Calculations on the reaction O-H* + Hf(MeCp)2Me2 → O-Hf(MeCp)2Me* + CH4 (Hf(MeCp)2Me2 = dimethylbis(methylcyclopentadienyl)hafnium) at a full inhibitor layer of bis(dimethylamino)dimethylsilane (bound by SiMe2(NMe2)2 + H* → SiC4H12N* + C2H7N; 1.7 per nm²) on amorphous HfO2 with 6.7 OH/nm² (1.19 nm² cell) with HSE06-D3(BJ)//r2SCAN+rVV10 (remark: not checked against measurements; crowded by its periodic images; one patch of a glass that a learned potential made) yield an ETS − EIS, with the adsorbed state as initial state (IS) of 1.78 eV.
Calculations on the reaction Cu(acac)2 → Cu(acac)* + acac* (dissociative adsorption) on Ru(0001) clean surface (1.01 nm² cell) with r2SCAN+rVV10 (remark: crowded by its periodic images; the saddle covers only a later part of the step; the saddle covers only part of the step) yield a transition-state interatomic distance of the Cu–O bond broken in the reaction, smaller of two values of 2.01 Å, a transition-state interatomic distance of the Cu–O bond broken in the reaction, larger of two values of 2.48 Å and a lower bound on the TS imaginary frequency of 37 cm^-1.
Calculations on the reaction Si-C + HF → Si-F + H-C of one molecule with one Si-C bond in hybrid organosilica glass (SiCOH) with CH2 substituted for one in four bridging oxygens (simulation cell Si32C16O48H32) (at one 1.86 Å bond picked as typical, with the attacked Si bonded to 2 O and 2 C, and the leaving C to 2 H and 2 Si at angles of 108°, 110° and 118° to the bond) with transition-state theory on r2SCAN+rVV10 (remark: not checked against measurements; the glass is a bond-switching model; no tunnelling or back reaction) yield a common logarithm of the preexponential factor A in s⁻¹ (T = 900 °C, zero-point contribution included) of 12.5.
Calculations on gaseous SeMe(iPr) (name: isopropyl(methyl)selenium) with r2SCAN-D4//ωB97X-D3(BJ) (remark: this method's mean absolute error is over its lab check's limit) yield a first vertical ionization energy of 7.99 eV.